| crystal | symmetry | theory | result | experiment |
|---|---|---|---|---|
| C$_{9}$H$_{10}$ClN$_{3}$O | P$\bar{1}$, triclinic | r2SCAN+rVV10 shifted to the HSE06 gap | static index of refraction (electronic only) 1.74; electronic contribution to the dielectric constant 3.04; refractive index at 589 nm 1.77; long-wavelength birefringence 0.247; Δn(589 nm) 0.274; V$_{d}$ 33 | - |
| rubidium holmium selenide (RbHoSe$_{2}$) | R$\bar{3}$m, rhombohedral | r2SCAN+rVV10 shifted to the HSE06 gap | static index of refraction (electronic only) 2.26; electronic contribution to the dielectric constant 5.10; refractive index at 589 nm 2.39; long-wavelength birefringence 0.100; Δn(589 nm) 0.137; V$_{d}$ 12 | - |
| C8H14O6 | P21 | r2SCAN+rVV10 shifted to the HSE06 gap | static index of refraction (electronic only) 1.55; electronic contribution to the dielectric constant 2.41; refractive index at 589 nm 1.56; long-wavelength birefringence 0.072; Δn(589 nm) 0.076; V$_{d}$ 70 | - |
| Rb$_{3}$MgGe$_{2}$Br$_{9}$ | P$\bar{3}$m1, trigonal | r2SCAN+rVV10 shifted to the HSE06 gap | static index of refraction (electronic only) 2.13; electronic contribution to the dielectric constant 4.55; refractive index at 589 nm 2.32; long-wavelength birefringence 0.002; Δn(589 nm) 0.010; direct absorption onset at α = 1 μm⁻¹ 2.60 eV | - |
| Zn(BF4)2 | C2/m | r2SCAN+rVV10 shifted to the HSE06 gap | static index of refraction (electronic only) 1.38; electronic contribution to the dielectric constant 1.90; refractive index at 589 nm 1.38; long-wavelength birefringence 0.033; Δn(589 nm) 0.034; V$_{d}$ 140 | - |
| rubidium cadmium uranium oxide (Rb$_{4}$CdU$_{3}$O$_{12}$) | Im$\bar{3}$m, cubic | r2SCAN shifted to the HSE06 gap | static index of refraction (electronic only) 2.02; electronic contribution to the dielectric constant 4.06; refractive index at 589 nm 2.07; V$_{d}$ 24; direct absorption onset at α = 1 μm⁻¹ 4.26 eV; computed energy difference ΔE (absorption onset minus band gap) 0.45 eV | - |
| Ca2Mn2Si4O11(OH)4·2H2O | C2 | r2SCAN+U shifted to the HSE06 gap | static index of refraction (electronic only) 1.66; electronic contribution to the dielectric constant 2.75; refractive index at 589 nm 1.68; long-wavelength birefringence 0.060; Δn(589 nm) 0.065; V$_{d}$ 39 | Ca2Mn2(Si4O11(OH)2)(OH)2(H2O)2 (ruizite): refractive index = 1.715 (at 589 nm, middle principal value) |
| lithium strontium indium bromide (LiSr$_{2}$InBr$_{6}$) | R3, rhombohedral | r2SCAN+rVV10 shifted to the HSE06 gap | static index of refraction (electronic only) 1.86; electronic contribution to the dielectric constant 3.44; refractive index at 589 nm 1.91; long-wavelength birefringence 0.013; Δn(589 nm) 0.009; V$_{d}$ 20 | - |
| francium cerium zinc selenide (FrCeZnSe$_{3}$) | Cmcm, orthorhombic | r2SCAN+rVV10 shifted to the HSE06 gap | static index of refraction (electronic only) 2.11; electronic contribution to the dielectric constant 4.46; refractive index at 589 nm 2.18; long-wavelength birefringence 0.091; Δn(589 nm) 0.105; V$_{d}$ 24 | - |
| potassium niobium fluoride (K$_{2}$NbF$_{6}$) | P4$_{2}$/mnm, tetragonal | r2SCAN shifted to the HSE06 gap | static index of refraction (electronic only) 1.41; electronic contribution to the dielectric constant 2.00; refractive index at 589 nm 1.42; long-wavelength birefringence 0.009; Δn(589 nm) 0.011; direct absorption onset at α = 1 μm⁻¹ 7.62 eV | - |
| lead chromium oxide (Pb$_{3}$CrO$_{6}$) | Cmc2$_{1}$, orthorhombic | r2SCAN+rVV10 shifted to the HSE06 gap | static index of refraction (electronic only) 2.39; electronic contribution to the dielectric constant 5.72; refractive index at 589 nm 2.67; long-wavelength birefringence 0.133; Δn(589 nm) 0.282; direct absorption onset at α = 1 μm⁻¹ 2.31 eV | - |
| tetragonal bismuth aluminum selenide (BiAl2Se4) | P4/nnc | r2SCAN+rVV10 shifted to the HSE06 gap | static index of refraction (electronic only) 2.72; electronic contribution to the dielectric constant 7.42; refractive index at 589 nm 3.00; long-wavelength birefringence 0.167; Δn(589 nm) 0.232; V$_{d}$ 7.3 | - |
| InAtBr | Cm, monoclinic | r2SCAN+rVV10 shifted to the HSE06 gap | static index of refraction (electronic only) 2.27; electronic contribution to the dielectric constant 5.14; refractive index at 589 nm 2.45; long-wavelength birefringence 0.328; Δn(589 nm) 0.463; V$_{d}$ 7.9 | - |
| C22H16Cl2CuN8O8 | P-1 | r2SCAN+rVV10 shifted to the HSE06 gap | static index of refraction (electronic only) 1.81; electronic contribution to the dielectric constant 3.29; refractive index at 589 nm 1.87; long-wavelength birefringence 0.491; Δn(589 nm) 0.566; V$_{d}$ 19 | - |
| full-Heusler Fe$_{2}$NbAl | Fm$\bar{3}$m, cubic | r2SCAN shifted to the HSE06 gap | static index of refraction (electronic only) 5.03; electronic contribution to the dielectric constant 25.3; refractive index at 589 nm 5.58; direct absorption onset at α = 1 μm⁻¹ 1.24 eV; computed energy difference ΔE (absorption onset minus band gap) 0.06 eV; direct absorption onset at α = 10 μm⁻¹ 1.45 eV | - |
| cesium sodium lead sulfide (CsNaPbS$_{2}$) | C2/m, monoclinic | r2SCAN+rVV10 shifted to the HSE06 gap | static index of refraction (electronic only) 2.18; electronic contribution to the dielectric constant 4.77; refractive index at 589 nm 2.36; long-wavelength birefringence 0.134; Δn(589 nm) 0.218; direct absorption onset at α = 1 μm⁻¹ 2.68 eV | - |